Simulation summary

Calculations on the etch step *ZnBr + HBr(g) → *ZnBr-Br + H (on 1 O) (HBr splitting its H-Br bond; once the site has reacted with 1 HBr) on bare a-InGaZnO₄ (at a site with one Zn that starts bonded to O at 1.95, O at 2.03, O at 2.04 and Br at 2.41 Å, 1.16 nm² cell) with RPBE//r²SCAN+rVV10 (remark: not checked against measurements; a barrierless path may exist; one patch of a glass that a learned potential made) yield an intrinsic activation barrier (referenced to the adsorbed reactants) of 0.09 eV, a relative TS energy (separated reactants = 0) of 0.25 eV, a reverse activation barrier of 0.63 eV and an overall Ea (max. rise from any state to a later state) of 0.25 eV.
With r²SCAN+rVV10, we obtain for the reaction SiHCl(g) → SiHCl* (addition to dangling bonds; the Si atom bridges the two sites) at an atom of a step's edge and a top atom bonded to it (bare C and bare Si) on otherwise H-covered 4H-SiC(0001) with bilayer steps (2.62 nm² cell) (remark: this method missed its lab check on barriers; no saddle was found) a forward barrier from the beginning of the reaction path of 0.00 eV.
Calculations on the reaction CF3C2H4SH → C3H4F3S* + H* (by S-H scission) on amorphous HfO₂ with 6.7 OH/nm² (slab cell with a surface area of 1.19 nm²) with rev-vdW-DF2//r²SCAN+rVV10 (remark: r2SCAN+rVV10 missed its lab check on barriers; one patch of a glass that a learned potential made) yield a ΔE‡ (from the adsorbed state) of 0.16 eV and an ETS − E(separated reactants) of -0.75 eV.
With rev-vdW-DF2 on r²SCAN+rVV10 geometries, we obtain for the reaction Al-O + H2 → Al-H + H-O of one molecule with one Al-O bond in amorphous Al2O3 (at one 1.79 Å bond picked as typical, with the attacked Al bonded to 5 O, and the leaving O to 3 Al at angles of 121° and 129° to the bond) (remark: barely checked against measurements; a learned potential made the glass; probably about 0.2 eV too low, to judge by coupled cluster on molecules; the search is unsure in glasses with a metal; includes the molecule's move from another atom, where it may react more easily; the attacked bond doesn't fully break; a higher saddle may lie on the way) a transition-state energy above the molecule's lowest state beside the bond of 1.65 eV.
With HSE06-D3(BJ)//r²SCAN+rVV10, we obtain for the reaction Ge (adatom) + Si (top layer) → Ge (top layer) + Si (adatom) (an adatom's exchange into the top layer) on clean Si₀.₅Ge₀.₅(001)-(2×1) at the in-plane lattice constant of Si (−2.0% strain) (lateral cell area of 2.36 nm²) (remark: not checked against measurements; one random arrangement of the alloy) an activation energy Ea of 1.28 eV and a barrier for the reverse reaction of 1.00 eV.
Calculations on the reaction O-H* + Ge2H6 → O-GeH3* + GeH4 on dehydrated a-SiO₂ (1.4 free OH nm⁻², strained and exposed Si) (slab cell with a surface area of 1.45 nm²) with optB88-vdW//r²SCAN+rVV10 (remark: r2SCAN+rVV10 missed its lab check on barriers; one patch of a glass that a learned potential made; the slab has a lower form) yield a ΔE‡ (from the adsorbed state) of 2.07 eV and an ETS − E(separated reactants) of 1.39 eV.
Calculations on the reaction N-H* + SiMe3Cl → N-SiMe2Cl* + CH4 (first ligand exchange) on β-Si₃N₄(0001) bearing 6.0 NH₂ groups and 6.0 NH groups per nm² (lateral cell area of 1.50 nm²) with RPBE//r²SCAN+rVV10 (remark: r2SCAN+rVV10 missed its lab check on barriers; a higher saddle may lie on the way) yield a transition-state energy relative to the adsorbed state of 2.85 eV, a saddle-point energy relative to the separated reactants of 3.02 eV, an activation energy of the reverse reaction starting from the adsorbed products of 3.29 eV and an Ea,overall incl. desorption (largest energy increase from any state to a later one) of 3.02 eV.
Calculations on the reaction C2H5O* → C2H4 + OH* at a full inhibitor layer of ethanol (bound by EtOH → C2H5O* + ½ H2; 6.7 per nm²) on bare W(110) (1.48 nm² cell) with rev-vdW-DF2//r²SCAN+rVV10 (remark: r2SCAN+rVV10 missed its lab check on layers' densities and losses) yield a reaction barrier of 0.99 eV, a highest energy barrier from a minimum lying on the path itself of 1.68 eV, a reaction energy ΔE, products in the adsorbed state of 0.39 eV, a reaction energy with products at infinite separation of 0.77 eV and a ΔE_des (gaseous product) of 0.38 eV.
Calculations on the reaction SiH3Cl(g) → SiH2Cl* + H* (dissociative adsorption) at two neighbouring rebonded atoms at a step's foot (bare Si and bare Si) on otherwise H-terminated Si(001)-(2×1) with rebonded SB steps (lateral cell area of 4.73 nm²) with HSE06-D3(BJ)//r²SCAN+rVV10 (remark: r2SCAN+rVV10 missed its lab check on barriers; a barrierless path may exist) yield a transition-state energy relative to the adsorbed state of 0.02 eV, a saddle-point energy relative to the separated reactants of -0.44 eV, a barrier for the reverse reaction of 2.28 eV and an energetic span of the reaction path (largest rise from any state to a later one) of 0.02 eV.
With rev-vdW-DF2//r²SCAN+rVV10, we obtain for the reaction O-H* + Ru(tmm)(CO)3 → O-Ru(CO)3(tmm·H)* (Ru(tmm)(CO)3 = tricarbonyl(trimethylenemethane)ruthenium) on amorphous MoO₃ surface bearing 4.1 OH groups per square nanometer, a model of the native oxide on Mo metal (slab cell with a surface area of 1.46 nm²) (remark: r2SCAN+rVV10 missed its lab check on barriers; one patch of a glass that a learned potential made) a ΔE‡ (from the adsorbed state) of 0.84 eV and an ETS − E(separated reactants) of 0.18 eV.
Calculations on the reaction O-H* + Ru(tmm)(CO)3 → O-Ru(CO)3(tmm·H)* (Ru(tmm)(CO)3 = tricarbonyl(trimethylenemethane)ruthenium) on disordered RuO₂ on Ru(0001) with an OH density of 3.8 nm⁻² (ruthenium native-oxide model) (slab cell with a surface area of 1.57 nm²) with RPBE//r²SCAN+rVV10 (remark: r2SCAN+rVV10 missed its lab check on barriers; a lower path may exist; includes a change of the surface's moments; its electronic state is in doubt; one patch of a glass that a learned potential made; the adsorbed molecule has a nearly broken bond) yield a ΔE‡ (from the adsorbed state) of -0.02 eV.
With RPBE//r²SCAN+rVV10, we obtain for the ligand transfer F* + SiCl(CH3)3 → Cl* + SiF(CH3)3, which hands Cl to a top Hf atom (originally bonded to 6 F) on HfF4(100) (1.52 nm² cell) (remark: r2SCAN+rVV10 missed its lab check on barriers) a ΔE‡ relative to the adsorbed state of 0.85 eV, a transition-state energy vs. reactants at infinite separation of 1.06 eV, an Ea,rev (from the adsorbed products) of 0.89 eV and an Ea,overall (largest rise from any state to a later one, incl. desorption) of 1.06 eV.
Calculations on the reaction aniline → NHPh* + H* (by N-H scission) on clean Cu(111) (slab cell with a surface area of 0.88 nm²) with RPBE//r²SCAN+rVV10 (remark: r2SCAN+rVV10 missed its lab check on barriers) yield a ΔE‡ (from the adsorbed state) of 1.80 eV and an ETS − E(separated reactants) of 2.31 eV.
With rev-vdW-DF2//r²SCAN+rVV10, we obtain for the reaction C5H7O2* + H2 → Hacac + H* at a full inhibitor layer of acetylacetone (enol) (bound by Hacac → C5H7O2* + ½ H2; 3.4 per nm²) on bare TiN(100) slab (slab cell with a surface area of 1.78 nm²) (remark: r2SCAN+rVV10 missed its lab check on layers' densities and losses) a ΔE‡ (from the adsorbed state) of 1.36 eV, an ETS − E(separated reactants) of 1.19 eV, an energy of the adsorbed products relative to the separated reactants of 1.17 eV, a reaction energy from the separated reactants to the separated products of 1.91 eV and a ΔE_des (gaseous product) of 0.74 eV.
With optB88-vdW//r²SCAN+rVV10, we obtain for the reaction MoOF4 → MoOF3* + F* on amorphous Ta₂O₅ with 4.7 OH/nm² (slab cell with a surface area of 1.27 nm²) (remark: r2SCAN+rVV10 missed its lab check on barriers; includes a surface proton's move; one patch of a glass that a learned potential made; the slab has a lower form) a ΔE‡ (from the adsorbed state) of 0.59 eV.
Calculations on the reaction C (adatom) + Ge (top layer) → C (top layer) + Ge (adatom) (an adatom's exchange into the top layer) on clean Ge(001)-2×1 (2.56 nm² cell) with HSE06-D3(BJ)//r²SCAN+rVV10 (remark: not checked against measurements; its electronic state is in doubt) yield a reaction barrier starting from an intermediate, E_act of 0.29 eV, a reverse reaction barrier measured from an intermediate of 0.83 eV and an energetic span of the reaction path (largest rise from any state to a later one) of 0.29 eV.